SiH₃OC(CH₃)(CHC(CH₃)(O))* → SiH₂OC(CH₃)(CHC(CH₃)(O))* + H* on Ru(0001) by harmonic transition-state theory on r²SCAN+rVV10//rev-vdW-DF2 (remark: the same calculation in rev-vdW-DF2 missed its lab check on barriers; it probably has a faster way to split; no saddle, as the path falls straight to the products; a reactant or product has no intact minimum) → log10 of the backward rate constant in s⁻¹ (300 °C, per site at unit coverages) 12.2
Ca and Ge co-doped wurtzite AlN (8.33% and 8.33% of cation sites, respectively), fully relaxed, single Al₄₀Ca₄Ge₄N₄₈ SQS, single domain by GGA-PBEsol (remark: the same calculation in r2SCAN+rVV10 missed its lab check) → piezoelectric constant d33 6.9 pm/V, piezoelectric constant d31 -2.9 pm/V, piezoelectric constant d15 -4.2 pm/V, piezoelectric constant d33,f of a clamped film (along c) 4.91 pm/V
N_O in amorphous In-Ga oxide (In:Ga = 1:1), O site with Ga–O = 2.02 Å and In–O = 2.09, 2.17, 2.33 Å before defect formation by HSE06 hybrid DFT (remark: a learned potential made the glass; not checked against measurements, and a related check on crystals missed; a single hole may be bound too weakly; one site in one model) → effective correlation energy U -0.54 eV
reaction Mo(C6H6)2* + O* → Mo(cyclo[CCHCHCHCHCH])(C6H6)* + OH* on Mo(110) precovered with 9.1 O per nm², in-plane cell area 1.75 nm² by harmonic transition-state theory on RPBE//rev-vdW-DF2 (remark: the barrier may be far too high, as the path may not begin at the reactant's lowest pose; may be too fast, as any rise to the separated fragments isn't counted) → log10 of the forward rate constant in s⁻¹ (200 °C, per site at unit coverages) -4.8, log10 of the forward rate constant in s⁻¹ (300 °C, per site at unit coverages) -1.7, log10 of the forward rate constant in s⁻¹ (400 °C, per site at unit coverages) 0.5
amorphous In-Ga-Zn oxide (In:Ga:Zn = 1:4:1), Ga atom (bonded to 4 O; 3.39 Å from the defect) at interstitial H (charge -1; as H on metal; nearest metals Zn at 1.6 Å, Ga at 1.8 Å, Ga at 2.7 Å, Ga at 3.4 Å and Ga at 3.4 Å) by LAK on r²SCAN geometries (remark: such values missed their lab check; a learned potential made the glass; usually not the lowest form at this charge) → quadrupole coupling C_Q of ⁷¹Ga 11.2 MHz
amorphous Si3N4 with 4.3 NH2 and 4.3 NH per nm², C atom (in C4H8O; bonded to 2 H and 2 C; one of 2 alike) of reacted butanal (inserted into a surface Si-N bond), coverage 0.86 per nm² by PBEsol ΔSCF on r²SCAN+rVV10 geometries (remark: not checked against measurements; one small patch, and a learned potential made the glass; the surface is metastable, as it has a lower form; other products may be lower) → core-level C 1s binding-energy shift (relative to C bonded to 2 H and 2 C in gaseous butanal, 1.50 and 1.52 Å from its heavy neighbours) -2.06 eV
gas-phase reaction PH2(SMe) → PH + MeSH by r²SCAN-D4//PBE0-D3(BJ) (remark: not checked against measurements) → reaction enthalpy at 298 K 227.0 kJ/mol
aqueous [VCl5(H2O)], octahedral, singlet by ωB97M-V/SMD//B3LYP-D4 with no outer waters → intrinsic atomic orbital charge on V 1.06 e, mean intrinsic atomic orbital charge per Cl ligand -0.25 e, intrinsic atomic orbital charge on the water ligand 0.17 e, intrinsic atomic orbital charge on the most positive H 0.439 e